DFT results

formula  space group  case  method  remark  result
Y6RuSb2(10-10)  P-62m  14.1 Å thick  GGA-PBEsol  -  computed band gap 0.00 eV
Ba2ZnAl  R3m  -  LDA  doubtful: it includes the strain energy of another functional's geometry  energy of formation -0.11 eV per atom
MgCd2Zn4S7  Cm  neutral vacancy on the S sublattice (site 6 of 7), 28 atoms per supercell  HSE  -  computed widest gap near the Fermi level 2.383 eV; computed gap between filled and empty levels 2.383 eV
MoSeTe  -  isolated sheet  r²SCAN  -  lattice constant a 3.435 Å; lattice constant b 5.932 Å; height between the outermost atoms 3.738 Å
ZrS2  Fd-3m  -  r²SCAN  -  longitudinal speed of sound in a polycrystal 4.843 km/s; transverse speed of sound in a polycrystal 2.889 km/s; elastic Debye temperature 330.8 K
Cr5Pt3  Cmmm  Fe substituting for Pt (next to 8 Cr and 4 Pt), 1 in 12  BEEF-vdW  -  density of states within about 0.4 eV of the Fermi level 1.297 states/eV per atom; spin polarisation near the Fermi level 2.46 %; net spin moment of the cell 1.613 μB; largest spin moment on one atom 0.464 μB
Sc4Pd2AgIn  R-3m  neutral vacancy on the Sc sublattice (8-fold site), 32 atoms per supercell  r²SCAN  -  mean outward shift of the defect site's first shell of neighbours -0.279 Å; largest shift of a host atom 0.952 Å
Lu3TlC  Pm-3m  La substituting for Lu, 1 in 24  r²SCAN  -  substitution energy 1.03 eV